DFT results

Q: What does DFT-r2SCAN give for a Zn atom (bonded to 4 O; 2.68 Å from the defect) at interstitial H (charge -1; as a hydroxyl; nearest metals In at 2.5 Å, Zn at 2.7 Å, In at 2.7 Å, In at 2.8 Å and In at 3.1 Å) in amorphous InGaZnO_x (In/Ga/Zn molar ratio 3/1/1) (remark: not checked against measurements; a learned potential made the glass; it may ionize in a larger cell; metals trap two of the electrons, and in HSE06 such forms are almost never as stable as charge +1; includes a lasting rearrangement of the glass; without the cell's charged background, about 0.2 eV higher per unit of positive charge; with the core hole its sign may differ)?
A: The initial-state Zn 1s binding-energy shift (relative to its element's mean in the defect-free film) is -0.39 eV and the initial-state Zn 1s binding-energy shift (relative to the same atom without the defect) is -0.22 eV.

Q: What does DFT-r2SCAN give for a Zn atom (bonded to 3 O and 1 H; to 4 O without the defect; 1.75 Å from the defect) at an O vacancy holding one H (charge -1; as H on metal; the missing O was bonded to 2 Ga and 1 Zn; nearest metals Zn at 1.7 Å, Ga at 1.8 Å, Ga at 2.6 Å, Zn at 2.9 Å and In at 3.2 Å) in amorphous InGaZnO_x (In/Ga/Zn molar ratio 2/1/2) (remark: not checked against measurements; a learned potential made the glass; it may ionize in a larger cell; metals trap two of the electrons, and in HSE06 such forms are almost never as stable as charge +1; includes a lasting rearrangement of the glass; without the cell's charged background, about 0.2 eV higher per unit of positive charge; with the core hole its sign may differ)?
A: The initial-state Zn 1s binding-energy shift (relative to its element's mean in the defect-free film) is 0.71 eV and the initial-state Zn 1s binding-energy shift (relative to the same atom without the defect) is 0.38 eV.

Q: What does DFT-r2SCAN give for a Zn atom (bonded to 4 O; 3.31 Å from the defect) at an O vacancy holding one H (charge -1; as H on metal; the missing O was bonded to 1 In, 1 Ga and 1 Zn; nearest metals Ga at 1.4 Å, In at 1.7 Å, Zn at 2.2 Å, Zn at 3.3 Å and In at 3.5 Å) in amorphous InGaZnO4 (remark: not checked against measurements; a learned potential made the glass; metals trap two of the electrons, and in HSE06 such forms are almost never as stable as charge +1; without the cell's charged background, about 0.2 eV higher per unit of positive charge; with the core hole its sign may differ)?
A: The initial-state Zn 1s binding-energy shift (relative to its element's mean in the defect-free film) is 0.35 eV and the initial-state Zn 1s binding-energy shift (relative to the same atom without the defect) is 0.27 eV.

Q: What does DFT-r2SCAN give for a Zn atom (bonded to 4 O; 3.28 Å from the defect) at interstitial H (charge -1; as H on metal; nearest metals Ga at 1.6 Å, Zn at 2.0 Å, Zn at 2.1 Å, Zn at 3.2 Å and Zn at 3.3 Å) in amorphous InGaZnO_x (In/Ga/Zn molar ratio 1/3/6) (remark: not checked against measurements; a learned potential made the glass; usually not the lowest form at this charge; without the cell's charged background, about 0.2 eV higher per unit of positive charge; with the core hole its sign may differ)?
A: The initial-state Zn 1s binding-energy shift (relative to its element's mean in the defect-free film) is -0.57 eV and the initial-state Zn 1s binding-energy shift (relative to the same atom without the defect) is -0.26 eV.